r2SCAN+D3(BJ)-ATM run on YSeF (space group P4/nmm) finished: formation energy = -3.24 eV/atom
HISS run on orthorhombic CuLa₃ (space group Imm2, no. 44), (100) surface, film 7.2 angstroms in thickness finished: work function = 2.89 eV
LDA run on monoclinic Br₅ClTa₂Zn (space group Cm, no. 8) (remark: doubtful: it includes the strain energy of another functional's geometry) finished: energy of mixing from Ta2ZnBr6 and Ta2ZnCl6 in the C2/m structure = 15.12 meV/atom
PBEsol+DMFT run on monoclinic BiBrMnS₂ (space group C2/m, no. 12), (100) surface, film 6.2 angstroms in thickness (remark: not the ground state) finished: largest lasting moment of a d shell in the paramagnet = 4.825 μB, largest instantaneous moment of a d shell = 4.843 μB
HSE06+D3 run on monoclinic Mo₂S₄Te₂W (space group Cm, no. 8), two-dimensional (2D) nanosheet, 2 monolayers finished: calculated band gap = 1.75 eV
EAM (force field) run on FeCo4Pt5 (space group Pmmm), (110) surface, 4.3 Å film (remark: doubtful) finished: surface energy = 2.43 J/m2
HSE06 run on monoclinic Ba₃MoO₆ (space group P2₁/c, no. 14), cesium substituting for barium (6-fold site), 1/12 substitution finished: mean distance from the doped site to its 6 nearest neighbours = 2.962 Å, change in volume per atom = 0.667 %
MACE-MPA-0 (machine-learned potential) run on trigonal ordered Cs₀.₅K₀.₅NaTe (space group P-3m1, no. 164) finished: bulk modulus = 14 GPa
r2SCAN+D3(BJ) run on tetragonal AlSn₂Y (space group P4/mmm, no. 123), neutral antisite yttrium on the aluminum sublattice, relative to the pure elements, supercell of 32 atoms (remark: doubtful) finished: formation energy = -1.13 eV
HSE12 run on monoclinic Ag₂GeHgSe₃Te (space group Cm, no. 8), (010) surface, film 4.2 angstroms in thickness finished: calculated smallest direct gap = 2.812 eV
HSE06 run on monoclinic Ag₃GaIn₂Se₆ (space group C2, no. 5) finished: calculated widest gap near the Fermi level = 1.135 eV, calculated gap between filled and empty levels = 1.135 eV
GGA-PBEsol run on triclinic AgCr₃O₈ (space group P-1, no. 2), manganese substituting for chromium (6-fold site), 1/9 substitution (remark: doubtful: it relaxed to a cell whose proportions differ from the given one's by over 8%) finished: net spin moment of the cell = 9.722 μB, largest spin moment on one atom = 2.822 μB
PET-OMat-S (machine-learned potential) run on tetragonal Ni₂PdSc₃ (space group P4/mmm, no. 123), (110) surface, film 6.7 angstroms in thickness finished: surface energy = 1.18 J/m2
r2SCAN+rVV10 run on hexagonal Mo₂Te₈VW (space group P-6m2, no. 187), neutral native molybdenum interstitial, relative to the pure elements, supercell of 36 atoms finished: formation energy = 1.61 eV
GGA-PBEsol run on monoclinic lanthanum orthotantalate, (001) surface, film 3.8 angstroms in thickness finished: mean distance to the nearest neighbour = 1.960 Å, distance between the film's outermost nuclei = 3.280 Å, shortest distance between two atoms = 1.813 Å
HSE06 run on hexagonal yttrium sesquioxide (space group P-3m1, no. 164), (10-11) surface, film 16.6 angstroms in thickness finished: calculated smallest direct gap = 1.434 eV; vs observed: bulk Y2O3 (Ia-3): band gap 5.8 eV
r2SCAN+SOC run on tetragonal InScSr (space group P4/nmm, no. 129), (100) surface, film 12.3 angstroms in thickness finished: electron affinity = 3.14 eV
r²SCAN run on orthorhombic AsP₂Pd₃Sr₂ (space group Immm, no. 71), neutral palladium vacancy (site 2 of 4), 32 atoms/cell finished: mean outward shift of the defect site's first shell of neighbours = 0.022 Å, largest shift of a host atom = 0.053 Å
r2SCAN+rVV10 run on hexagonal CoTa (space group P6₃/mmc, no. 194), neutral antisite cobalt on the tantalum sublattice (16-fold site), supercell size: 36 atoms, chemical potential limit: Co-rich (remark: doubtful: it includes the strain energy of another functional's geometry) finished: formation energy = 1.00 eV
r²SCAN run on hexagonal N₂RaTh (space group P6₃/mmc, no. 194), neutral nitrogen vacancy, 32 atoms/cell (remark: doubtful) finished: net spin moment of the cell = 0.291 μB, largest spin moment on one atom = 0.026 μB
GGA-PBEsol run on tetragonal GeScTe (space group P4/nmm, no. 129) finished: density of states within about 0.2 eV of the Fermi level = 0.475 states/eV per atom, shear modulus (Hill average) = 46.27 GPa, Young's modulus (Hill average) = 114.9 GPa, elastic constant C11 = 138.2 GPa, elastic constant C12 = 57.42 GPa, elastic constant C13 = 41.83 GPa
LDA run on monoclinic ordered Ga₃.₅Al₀.₅N₃P (space group Pm, no. 6), neutral antisite aluminum on the gallium sublattice (site 5 of 5), relative to the pure elements, supercell of 32 atoms (remark: doubtful: it includes the strain energy of another functional's geometry) finished: formation energy = -1.41 eV
SG4 run on monoclinic AsGa₅InN₅ (space group Cm, no. 8), neutral copper interstitial defect, relative to the pure elements, supercell of 36 atoms (remark: doubtful: it includes the strain energy of another functional's geometry) finished: formation energy = 2.24 eV
GGA-PBEsol run on hexagonal CoGaLa₃S₇ (space group P6₃, no. 173), neutral sulfur vacancy (site 3 of 3), 24 atoms/cell finished: calculated gap between filled and empty levels = 0.244 eV